Calculated properties

α-quartz SiO2 [P3221], Hf on Si's site next to Hf on Si's site, charge -1, spin 1/2, about C1 symmetry | PBEsol on HSE06 geometries | spin population summed over all Hf atoms: 0.60 electrons | spin population summed over all O atoms: 0.38 electrons | spin population summed over all Si atoms: 0.02 electrons
gaseous SeH(SMe), name: hydrido(methanethiolato)selenium | G0W0@ωB97X-D3(BJ)//ωB97X-D3(BJ) | E$_B$ of occupied level 1 (numbered from the HOMO, degenerate levels grouped): 9.2 eV | E$_B$ of occupied level 2 (numbered from the HOMO, degenerate levels grouped): 9.4 eV | E$_B$ of occupied level 3 (numbered from the HOMO, degenerate levels grouped): 11.5 eV | E$_B$ of occupied level 4 (numbered from the HOMO, degenerate levels grouped): 13.0 eV | E$_B$ of occupied level 5 (numbered from the HOMO, degenerate levels grouped): 14.0 eV | E$_B$ of occupied level 6 (numbered from the HOMO, degenerate levels grouped): 15.3 eV